- Cu2ZnGeSe4 in I-4: TM (remark: doubtful: it includes the strain energy of another functional's geometry) formation enthalpy -0.3 eV per atom
- ordered Mg0.5Zn0.5Se in P-4m2, 3/3 SL: DFT (r2SCAN) cell volume per atom 24 A^3/atom
- Hf4AuGaN2 in P-6m2: DFT (PBEsol) (remark: without LO-TO splitting) maximum zone-center phonon frequency (no LO-TO splitting) 537 cm⁻¹
- PtTe2 in P-3m1, +0.75% shear deformation between [1-100] and [11-20]: vdW-DF3-opt2 N(E) within ~0.2 eV of EF 0.425 states/eV per atom, average vF 5.552 10⁵ m/s, strain energy 0.228 meV per atom, shear stress τ 0.387 GPa
- Rb2KTlI4 in P2/m: DFT (r2SCAN) cell volume per atom 47 A^3/atom
- ordered GeS0.2Se0.6Te0.2 in I4mm: DFT (r2SCAN) mass density 5.386 g/cm3, mean nearest-neighbour (NN) spacing 2.560 Å, lattice constant a 4.022 Å, c 28.96 Å, avg. NN distance at the Ge site (6 neighbors) 2.876 Å
- Ta2AlCo5 in C222, +2.4% uniaxial strain along [100]: PBEsol+SOC magnetization M 0.3 μB/atom
- Be2Al2Si2P5N in P1: PET-OMat-S+D3(BJ) (machine-learned potential) formation enthalpy -0.5 eV per atom